amorphous Ga-Zn-O with Ga:Zn = 1:2, O atom (of a hydroxyl; neighbours Ga at 1.88 Å (which has 4 O), Zn at 1.98 Å (4 O); H at 1.037 Å; 1.04 Å from the defect) at interstitial H (charge +1; as a hydroxyl; nearest metals Ga at 2.3 Å, Zn at 2.4 Å, Ga at 2.4 Å, Ga at 2.6 Å and Zn at 2.7 Å) / r²SCAN (remark: such values missed their lab check; a learned potential made the glass) / C_Q(¹⁷O) 5.30 MHz / ηQ 0.03
NiCl₂(10-14) plus one NiCl₂ unit, reaction Ni* + en(g) → Ni(en)* (en = ethylenediamine) at the added Ni atom (originally bonded to 4 Cl), 1.44 nm² cell / ωB97M-V//r2SCAN+rVV10 (remark: not checked against measurements) / ligand uptake energy (negative = exothermic) -2.95 eV
interstitial H in amorphous In-Ga-Sn-O with an In:Ga:Sn atomic ratio of 4:1:1, charge -1, with H bonded to Ga at 1.83 Å, In at 1.87 Å, and 2.54 Å from the nearest O / r²SCAN (remark: a learned potential made the glass; this method's wavenumbers just missed their lab check) / highest harmonic wavenumber of H 1424 cm⁻¹ / QTAIM charge of H -0.46 e
ferroelectric o-phase (Pca21) HfO₂ (001) layer between two grounded Ti-terminated TiN (111) contacts, 8 cation planes thick, rock-salt TiN strained to fit the film, abrupt single-domain model, polarization counted from cubic fluorite, with 1 O removed for each outermost cation at its top interface / r2SCAN+rVV10 (remark: not checked against measurements) / V_top for equally stable P↑ and P↓ states (first order) 0.11 V
β-Si₃N₄(0001) surface terminated with 6.0 NH₂ and 6.0 NH per nm², band of the bend of NH bonded to two Si (one mode per cell) at the reacting site after the step N-H* + SiPh(OMe)3 → N-SiPh(OMe)2* + MeOH, 1.5 nm² cell / r2SCAN+rVV10 (remark: not checked against measurements; the product may have lower forms) / IR band intensity per simulation cell (electric field along the surface normal) 99 km/mol
SiO₂(101) surface (α-cristobalite) bearing 4.9 OH/nm² as single silanols, reaction O-Mn(iPr-amd)* + H2O → O-Mn(OH)* + HiPr-amd (co-reactant's ligand exchange; following O-H* + Mn(iPr-amd)2 → O-Mn(iPr-amd)* + HiPr-amd; the grafted Mn is bonded to one O and one OH of the surface; iPr-amd = N,N'-diisopropylacetamidinato), 1.63 nm² cell / r2SCAN+rVV10 (remark: the saddle may be that of another motion) / net Bader charge of the reacting Mn atom at the saddle point 1.47 e / net Bader charge of the reacting O atom at the saddle point -1.16 e / net Bader charge of the reacting H atom at the saddle point 0.59 e
monoclinic ZrO₂ (P2₁/c), C_O-Y_Zr pair, charge +2, spin 1/2, on the O site with 3 Zr at a mean 2.09 Å, about C1 symmetry, nucleus: Zr with 6 O at 2.07 to 2.24 Å and 1 C at 2.31 Å, 2.31 Å from the atom with the most spin / PBEsol on HSE06 geometries (remark: the isotropic part is numerically unsure by about 3 MHz; the isotropic part lacks core polarization) / ⁹¹Zr isotropic hyperfine coupling constant -7.14 MHz
amorphous Ga-Zn-O with Ga:Zn = 2:1, Ga atom (bonded to 4 O; 3.67 Å from the defect) at an O vacancy holding two H (charge +2; as one H on metal and a hydroxyl; the missing O was bonded to 2 Ga and 1 Zn; nearest metals Zn at 1.7 Å, Ga at 1.8 Å, Ga at 3.1 Å, Ga at 3.3 Å and Ga at 3.3 Å) / HSE06 on r2SCAN geometries (remark: such values missed their lab check; a learned potential made the glass; includes a lasting rearrangement of the glass) / ⁷¹Ga quadrupolar coupling constant C_Q -16.2 MHz
hydroxylated monoclinic HfO₂(-111) with 2.3×10¹⁴ cm⁻² terminal and 2.3×10¹⁴ cm⁻² bridging OH groups, reaction O-H* + O-HfBr3* → (O)2HfBr2* + HBr (later ligand exchange; following O-H* + HfBr4 → O-HfBr3* + HBr; the grafted Hf is bonded to two O and one OH of the surface), 1.31 nm² cell / r2SCAN+rVV10 (remark: this method missed its lab check on barriers; a lower path may exist; other bonds change too; the path ends above the lowest product, and the step's own rise may be far lower; the saddle may be that of another motion) / overall barrier height, largest energy difference between any state and a later, higher one, counting desorption 2.54 eV
CH₃CCH* dissociating to CH₃CC* + H* on Al/Cu-terminated θ-CuAl₂(101) / harmonic transition-state theory on RPBE//rev-vdW-DF2 / decadic logarithm of the forward rate coefficient in s⁻¹ at 200 °C -4.0 / decadic logarithm of the forward rate coefficient in s⁻¹ at 300 °C -0.9 / decadic logarithm of the forward rate coefficient in s⁻¹ at 400 °C 1.2 / base-10 logarithm of the per-site reverse rate constant in s⁻¹ at 300 °C and unit coverages 6.2 / common logarithm of the reaction probability per molecule striking the surface from the gas at 300 °C -8.1
clean Mo(110), gain peak (mostly the symmetric C-H stretch of CH2 bonded to C and Ru) in the infrared difference spectrum (after less before, reacting groups only, field normal to the surface, 20 cm-1 line width) of the step Ru(dmbd)(CO)3 → Ru(dmbd)(CO)2* + CO* (dmbd = 2,3-dimethylbutadiene), 1.1 nm² cell / r2SCAN+rVV10 (remark: not checked against measurements; the product may have lower forms) / IR intensity gain per cell, expressed as a single line of equal peak height 4.9 km/mol
Ni3Al (Pm-3m), S trapped at a vacancy of Ni, S next to 8 Ni and 4 Al, including the vacancy's formation, S taken from H2S with release of H2, removed Ni referred to the pure element / RPBE on rescaled r2SCAN geometries (remark: not checked against measurements; run without spin, though r2SCAN would give the crystal moments) / energy of solution ΔE_sol (ZPE not included) 0.80 eV / solution energy E_sol with r²SCAN ZPE 0.70 eV